formula & symmetry & case & method & remark & γ$_{surf}$ [J m-2] \\
\hline
Ti$_{7}$In$_{2}$Ga$_{2}$B$_{8}$ & #31 & (010)-oriented surface & PBEsol & - & 0.70 \\
Sm2Ge2O7 & Fd-3m & (411) surface & r²SCAN & - & 1.76 \\
Ag$_{2}$MgSiSe$_{4}$ & #121 & (001)-oriented surface & r2SCAN+rVV10 & - & 0.40 \\
Ti4CuGa11 & I4/mmm & (112) surface & r²SCAN & - & 1.11 \\
Mg$_{3}$Rh$_{2}$Cu$_{2}$CdSb$_{4}$ & #115 & (101)-oriented surface & r2SCAN+rVV10 & - & 1.12 \\
CaReO$_{4}$ & #14 & (100)-oriented surface & r²SCAN & - & 0.68 \\
Hf$_{4}$Zr$_{8}$C$_{8}$S$_{5}$ & #6 & (001)-oriented surface & r²SCAN & - & 1.11 \\
Sc$_{4}$TiTaC$_{5}$ & #5 & (101)-oriented surface & r²SCAN & - & 1.58 \\
Sr2ThO4 & Pbam & (101) surface & r²SCAN & - & 0.99 \\
Co$_{2}$PtGe$_{4}$As$_{2}$ & #14 & (100)-oriented surface & r²SCAN & - & 1.13 \\
La$_{5}$Al$_{3}$Ti$_{3}$O$_{18}$ & #2 & (01-1)-oriented surface & r²SCAN & - & 1.33 \\
Ga$_{23}$Ge$_{2}$As$_{12}$P$_{11}$ & #156 & (01-14)-oriented surface & r²SCAN & - & 0.82 \\
In18GeSb6S35 & Pm & (011) surface & r²SCAN & perhaps lowered by a distortion & 0.24 \\
Bi$_{3}$GaO$_{6}$ & #36 & (110)-oriented surface & r²SCAN & - & 0.37 \\
Sr3Mg4ON4 & C2/m & (10-1) surface & r²SCAN & - & 0.68 \\
KTaTeO$_{6}$ & #74 & (013)-oriented surface & r²SCAN & may be polar & 1.21 \\